Simulation summary

Zn2Ni4Si (space group P4/mmm) was studied in r²SCAN, where its mean atomic volume equals 11.8 Å^3/atom.
Within r2SCAN+rVV10, a Nd2O2Se (0001)/MoSe2 (0001) stack is found to have an ideal work of separation of 0.363 J m-2, a minimum atom–atom distance between film and substrate of 3.12 Å and an interface dipole potential of -0.0188 eV.
Within r²SCAN, AlMg2NaS4 (space group I-42m) is found to have a formation energy per atom of -1.52 eV atom⁻¹.
Within r2SCAN+rVV10, C14 Be2W (space group P63/mmc) (partner: MgO(001)) is found to have a r2SCAN+rVV10 work of adhesion to MgO(001) of 1.26 J m-2 and a wetting ratio W_ad/2γ with MgO(001) (r²SCAN+rVV10) of 0.16.